First-principles data

| Formula | Symmetry | Method | Result |
|---|---|---|---|
| Hg₅Pd₂ | No. 127 | r²SCAN | partial DOS of Pd 4d states at EF per eV and Pd atom 0.37; partial DOS of Hg 5d states at EF per eV and Hg atom 0.011 |
| TiVMoRh | F-43m | r²SCAN | partial DOS of Ti 3d states at EF per eV and Ti atom 0.27; partial DOS of V 3d states at EF per eV and V atom 0.63; partial DOS of Mo 4d states at EF per eV and Mo atom 0.19; partial DOS of Rh 4d states at EF per eV and Rh atom 0.27 |
| Hf2ZnSi2 | C2/m | r²SCAN | partial DOS of Hf 5d states at EF per eV and Hf atom 0.46; partial DOS of Zn 3d states at EF per eV and Zn atom 0.011; partial DOS of Si 3p states at EF per eV and Si atom 0.063 |
| Ag₇Te₅ | No. 12 | r2SCAN+rVV10 | partial DOS of Ag 4d states at EF per eV and Ag atom 0.13; partial DOS of Te 5s states at EF per eV and Te atom 0.009; partial DOS of Te 5p states at EF per eV and Te atom 0.76 |
| ScY₃ | No. 59 | r²SCAN | partial DOS of Y 4d states at EF per eV and Y atom 0.75; partial DOS of Sc 3d states at EF per eV and Sc atom 0.85 |
| IrMg₈Ge₂ | No. 12 | r²SCAN | partial DOS of Ir 5d states at EF per eV and Ir atom 0.21; partial DOS of Ge 4s states at EF per eV and Ge atom 0.017; partial DOS of Ge 4p states at EF per eV and Ge atom 0.35 |
| Y2Cu2Ge3 | Cmcm | r²SCAN | partial DOS of Y 4d states at EF per eV and Y atom 0.37; partial DOS of Cu 3d states at EF per eV and Cu atom 0.065; partial DOS of Ge 4s states at EF per eV and Ge atom 0.016; partial DOS of Ge 4p states at EF per eV and Ge atom 0.16 |
| Al₂NiMg | No. 62 | r²SCAN | partial DOS of Ni 3d states at EF per eV and Ni atom 0.22; partial DOS of Al 3p states at EF per eV and Al atom 0.22 |
| V2CrRh9 | P4/mmm | r²SCAN | partial DOS of V 3d states at EF per eV and V atom 0.77; partial DOS of Cr 3d states at EF per eV and Cr atom 1.36; partial DOS of Rh 4d states at EF per eV and Rh atom 0.64 |
| TmMg2 | P63/mmc | r²SCAN | partial DOS of Tm 5d states at EF per eV and Tm atom 1.56 |
| Mo₂TaB₂ | No. 127 | r²SCAN | partial DOS of Ta 5d states at EF per eV and Ta atom 0.68; partial DOS of Mo 4d states at EF per eV and Mo atom 0.70; partial DOS of B 2p states at EF per eV and B atom 0.12 |
| InCuPtY | No. 216 | r²SCAN | partial DOS of Y 4d states at EF per eV and Y atom 0.74; partial DOS of Pt 5d states at EF per eV and Pt atom 0.28; partial DOS of Cu 3d states at EF per eV and Cu atom 0.13; partial DOS of In 5s states at EF per eV and In atom 0.034; partial DOS of In 5p states at EF per eV and In atom 0.53 |
| PdMgSc | No. 107 | r²SCAN | partial DOS of Sc 3d states at EF per eV and Sc atom 0.53; partial DOS of Pd 4d states at EF per eV and Pd atom 0.10 |
| Ti4MoCo3 | P4/mmm | r²SCAN | partial DOS of Ti 3d states at EF per eV and Ti atom 0.67; partial DOS of Mo 4d states at EF per eV and Mo atom 1.02; partial DOS of Co 3d states at EF per eV and Co atom 0.21 |
| Pt₂W | No. 63 | r²SCAN | partial DOS of W 5d states at EF per eV and W atom 0.48; partial DOS of Pt 5d states at EF per eV and Pt atom 0.25 |
| Ag₃Se₂ | No. 12 | r²SCAN | partial DOS of Ag 4d states at EF per eV and Ag atom 0.23; partial DOS of Se 4p states at EF per eV and Se atom 1.10 |
| In₃Ag₈Sr | No. 160 | r²SCAN | partial DOS of Sr 4d states at EF per eV and Sr atom 0.65; partial DOS of Ag 4d states at EF per eV and Ag atom 0.064; partial DOS of In 5s states at EF per eV and In atom 0.10; partial DOS of In 5p states at EF per eV and In atom 0.93 |
| RhNi₂Se₆ | No. 12 | r2SCAN+rVV10 | partial DOS of Ni 3d states at EF per eV and Ni atom 0.17; partial DOS of Rh 4d states at EF per eV and Rh atom 0.24; partial DOS of Se 4p states at EF per eV and Se atom 0.25 |
| MgNiRh2 | I-4m2 | r²SCAN | partial DOS of Ni 3d states at EF per eV and Ni atom 0.99; partial DOS of Rh 4d states at EF per eV and Rh atom 1.17 |
| Ag₂BaRbTe₄ | No. 107 | r2SCAN+rVV10 | partial DOS of Ag 4d states at EF per eV and Ag atom 0.11; partial DOS of Ba 5d states at EF per eV and Ba atom 0.047; partial DOS of Te 5s states at EF per eV and Te atom 0.010; partial DOS of Te 5p states at EF per eV and Te atom 0.40 |
| Ta₂CrSe₂S₄ | No. 160 | r2SCAN+rVV10 | partial DOS of Cr 3d states at EF per eV and Cr atom 0.065; partial DOS of Ta 5d states at EF per eV and Ta atom 1.25; partial DOS of Se 4p states at EF per eV and Se atom 0.026; partial DOS of S 3p states at EF per eV and S atom 0.17 |
| HfSb2 | P4/nmm | r²SCAN | partial DOS of Hf 5d states at EF per eV and Hf atom 0.42; partial DOS of Sb 5s states at EF per eV and Sb atom 0.034; partial DOS of Sb 5p states at EF per eV and Sb atom 0.28 |
| ordered YTe₀.₂₅Se₀.₇₅ | No. 221 | r2SCAN+rVV10 | partial DOS of Y 4d states at EF per eV and Y atom 0.86; partial DOS of Te 5s states at EF per eV and Te atom 0.010; partial DOS of Te 5p states at EF per eV and Te atom 0.085; partial DOS of Se 4p states at EF per eV and Se atom 0.085 |
| Cu₃Pt₂Sc₄ | No. 164 | r²SCAN | partial DOS of Sc 3d states at EF per eV and Sc atom 0.79; partial DOS of Pt 5d states at EF per eV and Pt atom 0.15; partial DOS of Cu 3d states at EF per eV and Cu atom 0.082 |